Computed values

MgScZr6Si8 (C2) | WC | DOS near EF (about ±0.4 eV) 0.415 states/eV per atom | excess enthalpy over a mechanical mixture of Imm2 ScZr3Si4 and Imm2 MgZr3Si4 7.306 meV atom⁻¹